Calculated properties

## In2GaAlSb2As2 (Pmm2)
DFT-PBEsol results
remark: doubtful
shear modulus (Hill average): 26.90 GPa
Young's modulus (Hill average): 69.14 GPa
Poisson's ratio (Hill average): 0.285
Vickers hardness (empirical estimate): 4.062 GPa
longitudinal speed of sound in a polycrystal: 4.130 km/s
transverse speed of sound in a polycrystal: 2.265 km/s

## ordered Ta0.5Nb0.5P (Imm2)
DFT-PBE results
shear modulus (Hill average): 113.3 GPa
Young's modulus (Hill average): 285.4 GPa
Poisson's ratio (Hill average): 0.259
longitudinal speed of sound in a polycrystal: 6.310 km/s
transverse speed of sound in a polycrystal: 3.599 km/s
elastic Debye temperature: 473.2 K

## B1 LiCl
DFT (LDA) results
shear modulus (Hill average): 29.93 GPa
Young's modulus (Hill average): 72.76 GPa
elastic constant C11: 85.16 GPa
elastic constant C12: 21.37 GPa
elastic constant C44: 28.69 GPa
Poisson's ratio (Hill average): 0.216
experimental value: shear modulus = 20.04 GPa (rock salt, 300 K, Hill average of single-crystal constants, ultrasonic pulse), Young's modulus = 47.97 GPa (NaCl structure, polycrystal, 298 K, Voigt-Reuss-Hill average of single-crystal constants, from single-crystal elastic constants), C11 = 49.43 GPa (NaCl structure, single crystal, 298 K, adiabatic, ultrasonic), C12 = 22.8 GPa (NaCl structure, single crystal, 298 K, adiabatic, ultrasonic), C44 = 24.89 GPa (NaCl type, single crystal, 299 K), Poisson's ratio = 0.248 (rock salt, 295 K, Hill average of single-crystal constants, ultrasonic pulse)

## ordered CsI0.5Br0.5 (P4/mmm)
DFT-PBEsol results
shear modulus (Hill average): 4.98 GPa
Young's modulus (Hill average): 12.98 GPa
energy of mixing from CsI and CsBr in the Fm-3m structure: 15.08 meV/atom
Poisson's ratio (Hill average): 0.303
longitudinal speed of sound in a polycrystal: 2.155 km/s
transverse speed of sound in a polycrystal: 1.146 km/s

## TiTaC (Imma)
PET-OMAD-S (machine-learned potential) results
shear modulus (Hill average): 55.50 GPa
Young's modulus (Hill average): 150.9 GPa

## Sc2AlN3 (P2/m)
DFT-PBE results
shear modulus (Hill average): 153.7 GPa
Young's modulus (Hill average): 369.4 GPa
Poisson's ratio (Hill average): 0.201

## AlNbAs2Br2 (Pm)
PET-MAD-S 1.6+D3(BJ) (machine-learned potential) results
shear modulus (Hill average): 13.18 GPa
Young's modulus (Hill average): 34.03 GPa

## YGaO3 (R3c)
MACE-MPA-0 (machine-learned potential) results
shear modulus (Hill average): 61.36 GPa
Young's modulus (Hill average): 157.6 GPa
elastic constant C11: 278.4 GPa
elastic constant C12: 140.0 GPa
elastic constant C13: 67.79 GPa
elastic constant C33: 121.1 GPa

## NbHf2VO8 (C222)
MACE-MPA-0 (machine-learned potential) results
shear modulus (Hill average): 38.48 GPa
Young's modulus (Hill average): 106.2 GPa
highest zone-centre vibration of the computed cell: 724.8 cm⁻¹
Poisson's ratio (Hill average): 0.380
longitudinal speed of sound in a polycrystal: 5.583 km/s
transverse speed of sound in a polycrystal: 2.457 km/s

## SnPtSSe3 (Pm)
PBE+D3(BJ) results
shear modulus (Hill average): 28.47 GPa
Young's modulus (Hill average): 71.26 GPa
Poisson's ratio (Hill average): 0.252

## Cu2InAlO4 (P-3m1)
MACE-MPA-0 (machine-learned potential) results
shear modulus (Hill average): 42.76 GPa
Young's modulus (Hill average): 115.6 GPa
elastic constant C11: 172.8 GPa
elastic constant C12: 81.48 GPa
elastic constant C13: 87.83 GPa
elastic constant C33: 378.1 GPa

## Ga2AsBr (Pmn21)
MACE-MPA-0 (machine-learned potential) results
remark: doubtful: it relaxed to a cell whose proportions differ from the given one's by over 8%
shear modulus (Hill average): 10.51 GPa
Young's modulus (Hill average): 27.12 GPa
highest zone-centre vibration of the computed cell: 234.3 cm⁻¹
Poisson's ratio (Hill average): 0.290
longitudinal speed of sound in a polycrystal: 2.989 km/s
transverse speed of sound in a polycrystal: 1.626 km/s

## Hg3Cd2SeTe4 (Cm)
Stillinger-Weber (force field) results
shear modulus (Hill average): 17.55 GPa
Young's modulus (Hill average): 46.49 GPa
highest zone-centre vibration of the computed cell: 227.1 cm⁻¹
Poisson's ratio (Hill average): 0.325
longitudinal speed of sound in a polycrystal: 3.059 km/s
transverse speed of sound in a polycrystal: 1.559 km/s

## MgGeN2 (P3m1)
PET-OMat-S (machine-learned potential) results
shear modulus (Hill average): 70.91 GPa
Young's modulus (Hill average): 179.0 GPa
elastic constant C11: 227.9 GPa
elastic constant C12: 89.88 GPa
elastic constant C13: 52.28 GPa
elastic constant C33: 283.9 GPa

## GaAl4As4Sb (R3m)
PET-MAD-S 1.6 (machine-learned potential) results
shear modulus (Hill average): 37.49 GPa
Young's modulus (Hill average): 94.14 GPa
elastic constant C11: 120.2 GPa
elastic constant C12: 39.99 GPa
elastic constant C13: 31.52 GPa
elastic constant C33: 131.5 GPa

## La4N3HF2 (Pm)
PET-MAD-S 1.6 (machine-learned potential) results
shear modulus (Hill average): 26.50 GPa
Young's modulus (Hill average): 72.07 GPa
highest zone-centre vibration of the computed cell: 908.3 cm⁻¹